First-principles data

Q: What does rev-vdW-DF2 give for an ordered monolayer of the carboxylic acid C5H10O2 (R-COOH → RCOO* + ½ H2, R = butyl) on unmodified palladium (111) (4.36 molecules/nm², 2 per cell) (remark: this kind of calculation missed its lab check; r2SCAN+rVV10's magnetism here may be an artefact; such tilts were far too large)?
A: The average angle between the molecular tails and the surface normal is 54.5 deg.

Q: What does optB88-vdW//rev-vdW-DF2 give for the reaction Al(N(CH3)2)3* + RuCl4* → Al(N(CH3)2)3Cl* + RuCl3* on Al/Ru-terminated RuAl(110) (remark: this method puts whole depositions too far uphill)?
A: The surface reaction energy ΔE, each adsorbate in its own cell is 0.59 eV.

Q: What does RPBE//rev-vdW-DF2 give for the loss of one H atom from adsorbed CH3CH2I to the Mo(110) surface, leaving CH3CHI* and H*, at an iodine precoverage of 5.3 atoms per nm² (slab cell with a surface area of 1.12 nm²) (remark: the barrier may be too high, as the path starts above the reactants' lowest state; the layer rearranges into a higher form than its reference, and a lower one may exist; the clean surface's value is doubtful)?
A: The transition-state energy relative to that on the clean surface, both referenced to the gas phase is 1.89 eV.

Task: estimate the r2SCAN+rVV10 result for the etch step H(g) → H (on the site's neighbour Si), with the surface's Si-Si parted (the first reaction of H• near the Si-Si back bond of (*Si)2(*SiH)SiH; biaxially strained by -2%) on Si(100)-(2×1), with one H on each dimer atom (1.14 nm² cell) (remark: its k-points omit Γ, so the gap may be too wide).
Answer: slab HOMO energy vs. vacuum before the reaction step -5.05 eV and vacuum-referenced lowest unoccupied eigenvalue of the slab prior to the step -3.39 eV

Q: What does r2SCAN+rVV10 give for sulfur substituted on an Ni site at the coincidence interface of Pnma NiSi(010) with bilayer graphene (substituting for Ni 1.3 Å from the interface plane, one solute atom per 1.13 nm², matched at 4:21 surface cells, rotated by 12.6°, graphene strained by 2.4% and 1%) (remark: not checked against measurements; an idealized interface, with no sites tried inside the graphene)?
A: The segregation energy from substitutional solution in the NiSi bulk (negative when the solute is bound) is -3.80 eV.

Q: What does r2SCAN give for a copper atom occupying a titanium lattice site (Cu_Ti) in rhombohedral TiBaO3 (remark: this charge state isn't settled)?
A: The net atomic charge of Cu from Bader analysis, defect charge state +1 is 1.48 e.

Q: What does PBE0-D3(BJ)/SMD//B3LYP-D4 give for the aqueous cleavage of the Y-O bond of Y(OH)F(H2O)-OY(OH)2(H2O) (a cluster model of Y2O3) by F⁻ (3 further explicit waters, etchant at 1 mol/L, a path on which the metal first binds the new group) (remark: this method missed its lab check; in ωB97M-V/SMD it lies below a neighboring minimum, so is no barrier from that side; includes the metal's uptake of water; the metal may hold too few waters; forms with a further bridge, which can be much lower, were left out)?
A: The ΔG(TS2, Y–O cleavage + H transfer) vs. separated reactants at 25 °C is -37.6 kJ mol⁻¹.

Q: What does HISS give for Sn on Zr's site in monoclinic ZrO2 (space group P21/c) (net spin 0 μB at charge 0 and 1 μB at charge -1) (remark: one charge is never the lowest (negative U); from an extrapolated curve; such values missed their lab check)?
A: The relaxation energy in charge state -1, from the equilibrium geometry of charge state 0 is 1.09 eV and the SHR in charge state -1, from the geometry of charge state 0 is 23.